{"formula": "LaAlO₃ in the amorphous state", "case": "reaction Al-O + H2O → Al-OH + H-O of one molecule with one Al-O bond, at one 1.73 Å bond picked as typical, with the attacked Al bonded to 4 O, and the leaving O to 2 Al and 2 La at angles of 84°, 118° and 131° to the bond, before the molecule comes", "xc": "r²SCAN+rVV10", "remark": "a learned potential made the glass", "Bader effective charge of the Al being attacked [e]": 2.46, "q_Bader(leaving O) [e]": -1.62}